Calculated properties

PBEsol predicts that Ca substituting for K in K2Ag2TiSe4 (space group C222) (1 in 8) has a net spin magnetic moment per cell of 1 μB and a highest spin magnetic moment among all atomic sites of 0.267 μB.
r2SCAN gives a neutral vacancy on the C sublattice (site 4 of 6) in ordered Ta1.5Nb0.5VC3 (space group P3m1) (48-site supercell) an average displacement of first-nearest-neighbor atoms away from the defect site of 0.083 Å and a largest displacement magnitude among host-lattice atoms of 0.128 Å.
MACE-MPA-0+D3(BJ) (machine-learned potential) gives LuZnPO (space group C2/m) a cell volume per atom of 15.5 Å³/atom.
HISS predicts that Ir4Rh6NiPt3 (space group P1) has a density of states within about 0.4 eV of the Fermi energy of 0.739 states/eV per atom and an excess enthalpy over a mechanical mixture of C2/m Ir2Rh3Pt2 and C2/m Ir2Rh3Ni2 of -4.026 meV per atom.
r2SCAN predicts that a neutral vacancy on the Se sublattice (site 3 of 3) in ordered GeS0.5Se0.5 (space group P3m1) (48-site supercell, all Δμ = 0 relative to the elemental phases) (remark: doubtful: it includes the strain energy of another functional's geometry) has a formation energy E_f of 2.22 eV.
HSE06 predicts that Sc3URe8 (space group P3m1) has a theoretical band gap of 0.00 eV.
TASK predicts that a (100) slab of CaAl2Se4 (ca. 7 Å thick, in the ordered crystal's own setting, outermost Se sites occupied by Te) has a CBM depth below vacuum of 2.35 eV.
r2SCAN+SOC predicts that TiTaMo3(100) (space group Fmm2) (slab thickness = 9.5 Å) (remark: doubtful: it includes the strain energy of another functional's geometry) has a specific surface energy of 3.16 J m⁻².